* BiCoGaO6 (P321): r2SCAN+U+rVV10 mean atomic volume 10.5 Å³/atom